First-principles data

Ba$_2$CoNaN (P4/mmm) / PET-OMat-S (machine-learned potential) / elastic modulus C$_{44}$: 17.38 GPa / Poisson's ratio (Voigt–Reuss–Hill average): 0.336 / aggregate compressional wave velocity V$_P$: 3.680 km/s / transverse elastic wave velocity in the polycrystal: 1.828 km/s / Debye temperature (elastic): 206.5 K